With DFT (r2SCAN), we obtain for Fe2BeP (Fm-3m) a reflectance (450 nm) of 51 %, a reflectance (550 nm) of 53 %, a reflectance (633 nm) of 46 % and a reflectance (650 nm) of 46 %. Calculations on MgAuIn (P-62m) with DFT (r2SCAN) yield a reflectance (450 nm) of 70 %, a reflectance (550 nm) of 66 %, a reflectance (633 nm) of 64 % and a reflectance (650 nm) of 64 %. Calculations on W2MnFe3 (P6_3/mmc) with DFT (r2SCAN) yield a reflectance (450 nm) of 57 %, a reflectance (550 nm) of 59 %, a reflectance (633 nm) of 64 % and a reflectance (650 nm) of 64 %. With DFT (r2SCAN), we obtain for Pt3B (P2221) a reflectance (450 nm) of 53 %, a reflectance (550 nm) of 57 %, a reflectance (633 nm) of 60 % and a reflectance (650 nm) of 60 %. Calculations on Zr3Ni2PtZn3 (P-62m) with DFT (r2SCAN) yield a reflectance (450 nm) of 54 %, a reflectance (550 nm) of 59 %, a reflectance (633 nm) of 55 % and a reflectance (650 nm) of 54 %. With DFT (r2SCAN), we obtain for BaMgGa3 (I-4m2) a reflectance (450 nm) of 58 %, a reflectance (550 nm) of 56 %, a reflectance (633 nm) of 56 % and a reflectance (650 nm) of 56 %. With DFT (r2SCAN), we obtain for PdCuSn2 (P-3m1) a reflectance (450 nm) of 71 %, a reflectance (550 nm) of 75 %, a reflectance (633 nm) of 71 % and a reflectance (650 nm) of 70 %. Calculations on Nb12In3Si (Pmmm) with DFT (r2SCAN) yield a reflectance (450 nm) of 55 %, a reflectance (550 nm) of 56 %, a reflectance (633 nm) of 58 % and a reflectance (650 nm) of 58 %.